Q: What does r2SCAN meta-GGA give for Cs2H5Ru (Cm, no. 8)?
A: The magnetic moment is 0.00 μB per atom.